According to SevenNet-0 (machine-learned potential), ZrNb3C4 (space group Pm-3m) (remark: without LO-TO splitting) has a highest Γ-point phonon frequency of 571 cm^-1.

At the r2SCAN level, RbLiH2I4 (space group I222, orthorhombic) shows an enthalpy of formation of -0.89 eV per atom.

According to HSE06, Fe2CoPtNi2 (space group P4mm, tetragonal) (-0.8% biaxial strain in the (110) plane) (remark: doubtful: it relaxed to a cell whose proportions differ from the given one's by over 8%) has a calculated electronic band gap of 0.00 eV.

According to LDA, InAlSb2 (space group C222, orthorhombic) has a near-Fermi-level density of states (DOS, window half-width ≈ 0.2 eV) of 0.382 states/eV per atom and a Fermi velocity averaged over the Fermi surface of 9.917 10⁵ m/s.

At the HSE06 level, ScAlF6 (space group Fm-3m) (remark: doubtful: it includes the strain energy of another functional's geometry) shows an enthalpy of formation of -3.98 eV per atom.

At the r2SCAN level, Na2ScSbTe4 (space group P2/m, monoclinic) shows an electron effective mass of 0.21 m_0.

According to PBEsol, K3Zn2F7 (space group I4/mmm) (+0.8% biaxial strain in the (100) plane) has a static εr of 9.2.

According to r2SCAN0, Mg2STe (space group I-42d, tetragonal) (at 3 GPa) has a calculated electronic band gap of 4.46 eV.

At the rVV10 level, B4PN3 (space group Imm2) shows an electron effective mass of 0.47 m_0.

At the r2SCAN level, IrPtNi2Ge2 (space group P4mm, tetragonal) shows a (ρλ)_c of 15.35 10⁻¹⁶ Ω m².

At the r2SCAN+rVV10 level, Ta3NbCr2 (space group P4/mmm, tetragonal) (on the lattice of Ta3NbMo2) shows a near-Fermi-level density of states (DOS, window half-width ≈ 0.2 eV) of 1.181 states/eV per atom.

At the r2SCAN level, rutile-type CrO2 (remark: not the ground state) shows a near-Fermi-level density of states (DOS, window half-width ≈ 0.2 eV) of 0.375 states/eV per atom and a largest on-site spin moment of 1.826 μ_B.

At the r2SCAN level, Ga5P2Sb3 (space group I-4m2, tetragonal) shows a density of 5.118 g/cc, a mean nearest-neighbour distance of 2.506 Å, a lattice parameter a of 4.144 Å, a unit-cell edge length c of 29.31 Å and a ⟨dNN⟩ (Ga site, 4-fold coordination) of 2.541 Å.

According to HSE06, Cu2GaBTe2Se2 (space group C2, monoclinic) has a mean atomic volume of 22.1 Å3/atom.

At the HISS level, orthorhombic RuB2 (-1% biaxial strain in the (100) plane) (remark: without LO-TO splitting) shows a highest Γ-point phonon frequency of 881 cm^-1.

According to PBEsol+U, BiSbV2O8 (space group P2) has a directionally averaged hole effective mass (harmonic mean) of 1.354 m_0 and a formation energy referenced to the C2 phases of BiVO4 and SbVO4 of 6.404 meV/atom.

At the SevenNet-l3i5 (machine-learned potential) level, SrMgC2O6 (space group R-3) (+1% biaxial strain in the (0001) plane) shows a strain energy per atom of 1.309 meV/atom and a mean biaxial stress (tension positive) of 1.751 GPa.

According to r2SCAN, Cd5ZnSeS3Te2 (space group Cm, monoclinic) has a directionally averaged hole effective mass (harmonic mean) of 0.323 m_0, a maximum phonon frequency at Γ (simulation cell) of 289.8 cm^-1 and a formation energy referenced to the Cm phases of Cd5ZnSe4Te2 and Cd5ZnS4Te2 of -0.806 meV/atom.

At the r2SCAN level, WInO4 (space group Cmmm) (+3% biaxial strain in the (001) plane, other dimensions held) (remark: without LO-TO splitting) shows a highest Γ-point phonon frequency of 720 cm^-1.

At the rVV10 level, MoWNb2S4Se4 (space group Pmm2) shows an enthalpy of formation of -0.85 eV per atom.

According to HSE03, LaLi4In (space group Cmmm, orthorhombic) has a calculated electronic band gap of 0.00 eV.

At the r2SCAN level, NbCoNiSi2 (space group I-4m2, tetragonal) shows a lattice parameter a of 3.602 Å, a unit-cell edge length c of 9.816 Å, a density of 6.955 g/cc and a mean nearest-neighbour distance of 2.336 Å.

At the MN15-L level, HfTi3C2N2 (space group P4/mmm, tetragonal) shows a calculated electronic band gap of 0.00 eV.

According to LDA, full-Heusler TiFe2Si (remark: without LO-TO splitting) has a highest Γ-point phonon frequency of 357 cm^-1.